First-principles data

1. indium and tantalum co-doped Hf<sub>0.5</sub>Zr<sub>0.5</sub>O<sub>2</sub>, monoclinic P21/c polymorph, 12.5% and 12.5% of cation sites respectively, fully relaxed, single Hf<sub>12</sub>Zr<sub>12</sub>In<sub>4</sub>Ta<sub>4</sub>O<sub>64</sub> SQS: DFT (LDA) orientationally averaged static dielectric constant, clamped cell 19.2, minimum principal static dielectric constant (clamped, constant strain) 15.5, intermediate principal static dielectric constant (strain-clamped) 20.3, largest principal low-frequency dielectric constant, clamped (fixed strain) 21.7
2. oxygen-deficient tetragonal Hf<sub>0.25</sub>Zr<sub>0.75</sub>O<sub>2</sub> (P42/nmc), 4.69% of O sites vacant with no charge compensation, fully relaxed, single Zr<sub>24</sub>Hf<sub>8</sub>O<sub>61</sub> SQS: hybrid DFT (HSE06) (remark: the same calculation in r2SCAN+rVV10 missed its lab check) orientationally averaged static dielectric constant, clamped cell 55.6, minimum principal static dielectric constant (clamped, constant strain) 18.6, intermediate principal static dielectric constant (strain-clamped) 72.2, largest principal low-frequency dielectric constant, clamped (fixed strain) 76.0
3. monoclinic (P21/c) Hf0.5Zr0.5O2 with Sm on 18.8% of the cation sites and compensating vacancies on 4.69% of the O sites, stress-free, one quasi-random Hf13Zr13Sm6O61 cell: DFT (r2SCAN) orientationally averaged static dielectric constant, clamped cell 18.8, minimum principal static dielectric constant (clamped, constant strain) 16.5, intermediate principal static dielectric constant (strain-clamped) 19.5, largest principal low-frequency dielectric constant, clamped (fixed strain) 20.4
4. Ruddlesden-Popper phase Sr<sub>3</sub>Hf<sub>2</sub>O<sub>7</sub>, (001) film at +2% biaxial strain, space group Cmc21, the ideal Ruddlesden-Popper cell's axes a ≤ b, single domain at 0 K and fixed strain: DFT-PBEsol (remark: not checked against measurements; the cell is polar, so this may be a frozen ferroelectric's response) isotropic average of the static dielectric tensor 31.4, static dielectric constant perpendicular to the film 16.7, static κ along the a axis 38.8, static dielectric tensor component ε<sub>bb</sub> 38.8, c-axis static κ 16.7